Computed values

According to r2SCAN + SOC, hole transport in ordered Hg0.25Cd0.75Te (I-42m, tetragonal) (remark: The undoped crystal's own electrons and holes change the coefficient by 10 μV/K or more up to 10¹⁸ per cm³ at 600 K and up to 10¹⁹ at 900 K, and the second set's often at heavier doping and lower temperature too. Those values hang on the gap, and on giving electrons and holes the same relaxation time. r2SCAN usually makes a gap too narrow. HSE06 gives these bands a gap of 0.87 eV) has a Seebeck coefficient at 300 K (doping 1e+18 per cm³) of 458 μV/K, a Seebeck coefficient at 300 K (doping 1e+19 per cm³) of 264 μV/K, a Seebeck coefficient at 300 K (doping 1e+20 per cm³) of 101 μV/K and a Seebeck coefficient at 300 K (doping 1e+21 per cm³) of 30 μV/K.

According to r2SCAN + SOC, electrons in Li2O2 (P-62m) has a Seebeck coefficient at 300 K (doping 1e+18 per cm³) of -660 μV/K, a Seebeck coefficient at 300 K (doping 1e+19 per cm³) of -462 μV/K, a Seebeck coefficient at 300 K (doping 1e+20 per cm³) of -271 μV/K and a Seebeck coefficient at 300 K (doping 1e+21 per cm³) of -113 μV/K.

At the r2SCAN + SOC level, hole transport in ordered Mg0.5Hg0.5Se (Cm, monoclinic) (remark: The undoped crystal's own electrons and holes change the coefficient by 10 μV/K or more up to 10¹⁸ per cm³ at 900 K, and the second set's often at heavier doping and lower temperature too. Those values hang on the gap, and on giving electrons and holes the same relaxation time. r2SCAN usually makes a gap too narrow. HSE06 gives these bands a gap of 1.43 eV) shows a Seebeck coefficient at 300 K (doping 1e+18 per cm³) of 486 μV/K, a Seebeck coefficient at 300 K (doping 1e+19 per cm³) of 295 μV/K, a Seebeck coefficient at 300 K (doping 1e+20 per cm³) of 143 μV/K and a Seebeck coefficient at 300 K (doping 1e+21 per cm³) of 55 μV/K.

According to r2SCAN + SOC, n-type conduction in TiAg3F7 (R3m, rhombohedral) has a Seebeck coefficient at 300 K (doping 1e+18 per cm³) of -449 μV/K, a Seebeck coefficient at 300 K (doping 1e+19 per cm³) of -255 μV/K, a Seebeck coefficient at 300 K (doping 1e+20 per cm³) of -94 μV/K and a Seebeck coefficient at 300 K (doping 1e+21 per cm³) of -20 μV/K.

According to r2SCAN + SOC, holes in BaCa2PdO5 (Immm) (remark: The undoped crystal's own electrons and holes change the coefficient by 10 μV/K or more up to 10²⁰ per cm³ at 300 K, up to 10²¹ at 600 K and up to 10²¹ at 900 K, and the second set's often at heavier doping and lower temperature too. Those values, of which some even have their sign reversed, hang on the overlap, and on giving electrons and holes the same relaxation time. r2SCAN can close a real gap. HSE06 gives these bands a gap of 1.29 eV) has a Seebeck coefficient at 300 K (doping 1e+18 per cm³) of -91 μV/K, a Seebeck coefficient at 300 K (doping 1e+19 per cm³) of -83 μV/K, a Seebeck coefficient at 300 K (doping 1e+20 per cm³) of -3 μV/K and a Seebeck coefficient at 300 K (doping 1e+21 per cm³) of 63 μV/K.

At the HSE06 + SOC level, hole transport in CdHg2S3 (Cmc21, orthorhombic) shows a Seebeck coefficient at 300 K (doping 1e+18 per cm³) of 547 μV/K, a Seebeck coefficient at 300 K (doping 1e+19 per cm³) of 351 μV/K, a Seebeck coefficient at 300 K (doping 1e+20 per cm³) of 169 μV/K and a Seebeck coefficient at 300 K (doping 1e+21 per cm³) of 56 μV/K.

According to r2SCAN + SOC, hole transport in AlMgON (Pca21, orthorhombic) has a Seebeck coefficient at 300 K (doping 1e+18 per cm³) of 634 μV/K, a Seebeck coefficient at 300 K (doping 1e+19 per cm³) of 436 μV/K, a Seebeck coefficient at 300 K (doping 1e+20 per cm³) of 238 μV/K and a Seebeck coefficient at 300 K (doping 1e+21 per cm³) of 59 μV/K.

At the r2SCAN + SOC level, electrons in BaTeS3 (Pnma) shows a Seebeck coefficient at 300 K (doping 1e+18 per cm³) of -597 μV/K, a Seebeck coefficient at 300 K (doping 1e+19 per cm³) of -399 μV/K, a Seebeck coefficient at 300 K (doping 1e+20 per cm³) of -204 μV/K and a Seebeck coefficient at 300 K (doping 1e+21 per cm³) of -46 μV/K.

At the HSE06 + SOC level, n-type conduction in lakargiite (calcium zirconate) shows a Seebeck coefficient at 300 K (doping 1e+18 per cm³) of -480 μV/K, a Seebeck coefficient at 300 K (doping 1e+19 per cm³) of -286 μV/K, a Seebeck coefficient at 300 K (doping 1e+20 per cm³) of -127 μV/K and a Seebeck coefficient at 300 K (doping 1e+21 per cm³) of -82 μV/K.

According to r2SCAN + SOC, n-type conduction in rubidium tetraperoxoniobate (I-42m, tetragonal) has a Seebeck coefficient at 300 K (doping 1e+18 per cm³) of -614 μV/K, a Seebeck coefficient at 300 K (doping 1e+19 per cm³) of -416 μV/K, a Seebeck coefficient at 300 K (doping 1e+20 per cm³) of -225 μV/K and a Seebeck coefficient at 300 K (doping 1e+21 per cm³) of -72 μV/K.

According to HSE06 + SOC, electrons in BaSrMgP2 (Cmc21) has a Seebeck coefficient at 300 K (doping 1e+18 per cm³) of -426 μV/K, a Seebeck coefficient at 300 K (doping 1e+19 per cm³) of -234 μV/K, a Seebeck coefficient at 300 K (doping 1e+20 per cm³) of -90 μV/K and a Seebeck coefficient at 300 K (doping 1e+21 per cm³) of -42 μV/K.

According to r2SCAN + SOC, hole transport in AlScSe3 (Ama2, orthorhombic) has a Seebeck coefficient at 300 K (doping 1e+18 per cm³) of 472 μV/K, a Seebeck coefficient at 300 K (doping 1e+19 per cm³) of 279 μV/K, a Seebeck coefficient at 300 K (doping 1e+20 per cm³) of 110 μV/K and a Seebeck coefficient at 300 K (doping 1e+21 per cm³) of 32 μV/K.

According to HSE06 + SOC, n-type conduction in iodic acid (P212121, orthorhombic) has a Seebeck coefficient at 300 K (doping 1e+18 per cm³) of -540 μV/K, a Seebeck coefficient at 300 K (doping 1e+19 per cm³) of -344 μV/K, a Seebeck coefficient at 300 K (doping 1e+20 per cm³) of -160 μV/K and a Seebeck coefficient at 300 K (doping 1e+21 per cm³) of -44 μV/K.

At the HSE06 + SOC level, n-type conduction in Nb3Y11O24 (P1, triclinic) (remark: The electrons are so heavy that they may hop rather than move in bands, which the calculation assumes) shows a Seebeck coefficient at 300 K (doping 1e+18 per cm³) of -694 μV/K, a Seebeck coefficient at 300 K (doping 1e+19 per cm³) of -496 μV/K, a Seebeck coefficient at 300 K (doping 1e+20 per cm³) of -297 μV/K and a Seebeck coefficient at 300 K (doping 1e+21 per cm³) of -87 μV/K.

At the HSE06 + SOC level, hole transport in Ag2TeF6 (P42/mnm, tetragonal) shows a Seebeck coefficient at 300 K (doping 1e+18 per cm³) of 687 μV/K, a Seebeck coefficient at 300 K (doping 1e+19 per cm³) of 488 μV/K, a Seebeck coefficient at 300 K (doping 1e+20 per cm³) of 289 μV/K and a Seebeck coefficient at 300 K (doping 1e+21 per cm³) of 92 μV/K.

At the r2SCAN + SOC level, electrons in Hf2Se3S (P-3m1) (remark: The undoped crystal's own electrons and holes change the coefficient by 10 μV/K or more up to 10¹⁸ per cm³ at 600 K and up to 10¹⁹ at 900 K, and the second set's often at heavier doping and lower temperature too. Those values hang on the gap, and on giving electrons and holes the same relaxation time. r2SCAN usually makes a gap too narrow. HSE06 gives these bands a gap of 1.05 eV) shows a Seebeck coefficient at 300 K (doping 1e+18 per cm³) of -512 μV/K, a Seebeck coefficient at 300 K (doping 1e+19 per cm³) of -318 μV/K, a Seebeck coefficient at 300 K (doping 1e+20 per cm³) of -150 μV/K and a Seebeck coefficient at 300 K (doping 1e+21 per cm³) of -64 μV/K.

According to r2SCAN + SOC, n-type conduction in NH4BPO4F (P213, cubic) has a Seebeck coefficient at 300 K (doping 1e+18 per cm³) of -420 μV/K, a Seebeck coefficient at 300 K (doping 1e+19 per cm³) of -227 μV/K and a Seebeck coefficient at 300 K (doping 1e+20 per cm³) of -75 μV/K.

According to r2SCAN + SOC, n-type conduction in HoRbS2 (R-3m, rhombohedral) has a Seebeck coefficient at 300 K (doping 1e+18 per cm³) of -530 μV/K, a Seebeck coefficient at 300 K (doping 1e+19 per cm³) of -333 μV/K, a Seebeck coefficient at 300 K (doping 1e+20 per cm³) of -151 μV/K and a Seebeck coefficient at 300 K (doping 1e+21 per cm³) of -41 μV/K.

At the HSE06 + SOC level, hole transport in Ag3CsS2 (C2/m, monoclinic) shows a Seebeck coefficient at 300 K (doping 1e+18 per cm³) of 590 μV/K, a Seebeck coefficient at 300 K (doping 1e+19 per cm³) of 392 μV/K, a Seebeck coefficient at 300 K (doping 1e+20 per cm³) of 196 μV/K and a Seebeck coefficient at 300 K (doping 1e+21 per cm³) of 51 μV/K.

At the r2SCAN + SOC level, n-type conduction in cubic rubidium hexabromostannate shows a Seebeck coefficient at 300 K (doping 1e+18 per cm³) of -356 μV/K, a Seebeck coefficient at 300 K (doping 1e+19 per cm³) of -171 μV/K and a Seebeck coefficient at 300 K (doping 1e+20 per cm³) of -50 μV/K.

At the HSE06 + SOC level, n-type conduction in ordered Mg0.25Zn0.75WO4 (P2, monoclinic) shows a Seebeck coefficient at 300 K (doping 1e+18 per cm³) of -561 μV/K, a Seebeck coefficient at 300 K (doping 1e+19 per cm³) of -364 μV/K, a Seebeck coefficient at 300 K (doping 1e+20 per cm³) of -180 μV/K and a Seebeck coefficient at 300 K (doping 1e+21 per cm³) of -58 μV/K.

At the r2SCAN + SOC level, hole transport in wurtzite-derived Mg2PN3 shows a Seebeck coefficient at 300 K (doping 1e+18 per cm³) of 604 μV/K, a Seebeck coefficient at 300 K (doping 1e+19 per cm³) of 406 μV/K, a Seebeck coefficient at 300 K (doping 1e+20 per cm³) of 216 μV/K and a Seebeck coefficient at 300 K (doping 1e+21 per cm³) of 72 μV/K.

At the HSE06 + SOC level, n-type conduction in MgSr2Ge2O7 melilite shows a Seebeck coefficient at 300 K (doping 1e+18 per cm³) of -382 μV/K, a Seebeck coefficient at 300 K (doping 1e+19 per cm³) of -193 μV/K and a Seebeck coefficient at 300 K (doping 1e+20 per cm³) of -58 μV/K.

According to HSE06 + SOC, electrons in Y3Ag3SnS8 (R-3m) has a Seebeck coefficient at 300 K (doping 1e+18 per cm³) of -414 μV/K, a Seebeck coefficient at 300 K (doping 1e+19 per cm³) of -224 μV/K and a Seebeck coefficient at 300 K (doping 1e+20 per cm³) of -88 μV/K.